Within r2SCAN+rVV10, SnS2C2N2 (P-1) is found to have an average Sn vibrational frequency ωav of 92 cm⁻¹, an average C vibrational frequency ωav of 749 cm⁻¹, an average N vibrational frequency ωav of 544 cm⁻¹ and an average S vibrational frequency ωav of 232 cm⁻¹.

alpha-TiNI (Pmmn) was studied in r2SCAN+rVV10, where its average Ti vibrational frequency ωav equals 262 cm⁻¹, its average N vibrational frequency ωav equals 504 cm⁻¹ and its average I vibrational frequency ωav equals 93 cm⁻¹.

Within r²SCAN, AlCuGeS4 (I-4) is found to have an average Cu vibrational frequency ωav of 116 cm⁻¹, an average Al vibrational frequency ωav of 327 cm⁻¹, an average Ge vibrational frequency ωav of 207 cm⁻¹ and an average S vibrational frequency ωav of 267 cm⁻¹.

C40 TiSi2 (P6222) was studied in r²SCAN, where its average Ti vibrational frequency ωav equals 277 cm⁻¹ and its average Si vibrational frequency ωav equals 274 cm⁻¹.

Within r2SCAN+rVV10, Rb2CuTaSe4 (Fddd) is found to have an average Rb vibrational frequency ωav of 68 cm⁻¹, an average Cu vibrational frequency ωav of 130 cm⁻¹, an average Ta vibrational frequency ωav of 158 cm⁻¹ and an average Se vibrational frequency ωav of 141 cm⁻¹.

Within r²SCAN, RhScBa3O6 (R-3c) is found to have an average Ba vibrational frequency ωav of 111 cm⁻¹, an average Sc vibrational frequency ωav of 289 cm⁻¹, an average Rh vibrational frequency ωav of 242 cm⁻¹ and an average O vibrational frequency ωav of 378 cm⁻¹.

Sn4Cu3SrO12 (Im-3) was studied in r²SCAN, where its average Sr vibrational frequency ωav equals 149 cm⁻¹, its average Cu vibrational frequency ωav equals 211 cm⁻¹, its average Sn vibrational frequency ωav equals 214 cm⁻¹ and its average O vibrational frequency ωav equals 446 cm⁻¹.

Within r2SCAN+rVV10, monoclinic MnSb2S4 (C2/m) is found to have an average Mn vibrational frequency ωav of 136 cm⁻¹, an average Sb vibrational frequency ωav of 107 cm⁻¹ and an average S vibrational frequency ωav of 214 cm⁻¹.

MnVAs (P4/nmm) was studied in r²SCAN, where its average V vibrational frequency ωav equals 246 cm⁻¹, its average Mn vibrational frequency ωav equals 156 cm⁻¹ and its average As vibrational frequency ωav equals 188 cm⁻¹.

β-AuSe (C2/m) was studied in r2SCAN+rVV10, where its mean vibrational frequency equals 131 cm⁻¹, its ΘD from the first moment of the phonon DOS equals 252 K, its largest gap in the vibrational density of states (VDOS) equals 34 cm⁻¹, its ZPE equals 24.4 meV/atom and its constant-volume specific heat capacity at 298 K equals 0.173 kJ/(kg K).

Within r²SCAN, Zr2MgN (R-3m) is found to have an average Mg vibrational frequency ωav of 199 cm⁻¹, an average Zr vibrational frequency ωav of 175 cm⁻¹ and an average N vibrational frequency ωav of 451 cm⁻¹.

GaNaO2 (R-3m) was studied in r²SCAN, where its average Na vibrational frequency ωav equals 238 cm⁻¹, its average Ga vibrational frequency ωav equals 233 cm⁻¹ and its average O vibrational frequency ωav equals 446 cm⁻¹.

Within r²SCAN, CmCl3 (P6_3/m) is found to have a mean vibrational frequency of the curium atoms of 80 cm⁻¹ and an average Cl vibrational frequency ωav of 181 cm⁻¹.

Within r²SCAN, ordered Hf0.25Ti0.75N (Pm-3m) is found to have an average Hf vibrational frequency ωav of 163 cm⁻¹, an average Ti vibrational frequency ωav of 226 cm⁻¹ and an average N vibrational frequency ωav of 517 cm⁻¹.

Within r²SCAN, YNi2Ge2 (I4/mmm) is found to have an average Y vibrational frequency ωav of 131 cm⁻¹, an average Ni vibrational frequency ωav of 172 cm⁻¹ and an average Ge vibrational frequency ωav of 185 cm⁻¹.

Ta2Sb2S7 (Imm2) was studied in r2SCAN+rVV10, where its average Ta vibrational frequency ωav equals 135 cm⁻¹, its average Sb vibrational frequency ωav equals 111 cm⁻¹ and its average S vibrational frequency ωav equals 273 cm⁻¹.

MnLa3S6 (Cmc2_1) was studied in r2SCAN+rVV10, where its average La vibrational frequency ωav equals 105 cm⁻¹, its average Mn vibrational frequency ωav equals 190 cm⁻¹ and its average S vibrational frequency ωav equals 204 cm⁻¹.

Within r²SCAN, SC16 GaAs is found to have an average Ga vibrational frequency ωav of 164 cm⁻¹ and an average As vibrational frequency ωav of 177 cm⁻¹.

Within r2SCAN+U, MnCo3La4O12 (P-1) is found to have an average La vibrational frequency ωav of 127 cm⁻¹, an average Co vibrational frequency ωav of 271 cm⁻¹, an average Mn vibrational frequency ωav of 344 cm⁻¹ and an average O vibrational frequency ωav of 379 cm⁻¹.

Within r²SCAN, beta-Zr2N2S is found to have an average Zr vibrational frequency ωav of 213 cm⁻¹, an average N vibrational frequency ωav of 535 cm⁻¹ and an average S vibrational frequency ωav of 252 cm⁻¹.

WMnCa2O6 (R3) was studied in r2SCAN+U, where its average Ca vibrational frequency ωav equals 210 cm⁻¹, its average Mn vibrational frequency ωav equals 199 cm⁻¹, its average W vibrational frequency ωav equals 188 cm⁻¹ and its average O vibrational frequency ωav equals 422 cm⁻¹.

Within r2SCAN+rVV10, C8H8Cl2CoN2S2 (C2/c) is found to have an average N vibrational frequency ωav of 662 cm⁻¹, an average H vibrational frequency ωav of 1688 cm⁻¹, an average Co vibrational frequency ωav of 188 cm⁻¹, an average C vibrational frequency ωav of 863 cm⁻¹, an average S vibrational frequency ωav of 280 cm⁻¹ and an average Cl vibrational frequency ωav of 146 cm⁻¹.

Pd2YGe2 (I4/mmm) was studied in r²SCAN, where its average Y vibrational frequency ωav equals 111 cm⁻¹, its average Pd vibrational frequency ωav equals 118 cm⁻¹ and its average Ge vibrational frequency ωav equals 175 cm⁻¹.

CsBrF4 (Immm) was studied in r²SCAN, where its average Cs vibrational frequency ωav equals 57 cm⁻¹, its average Br vibrational frequency ωav equals 216 cm⁻¹ and its average F vibrational frequency ωav equals 232 cm⁻¹.